DFT results

clean m-HfO2(-111), F atom (bonded to Cl, and to Hf of the surface; F-Cl 1.93 Å, F-surface Hf 2.20 Å) of intact adsorbed ClF3, at a coverage of 0.76/nm²; HSE06 ΔSCF on r²SCAN+rVV10 geometries (remark: its lab check passed, but had no case like this; at best metastable, as a reacted form is lower; less sure, as electrons probably drifted into a level that the hole pulls down); core-level F 1s binding energy (from the vacuum level of the adsorbate-free surface, calibrated to one measured line): 689.94 eV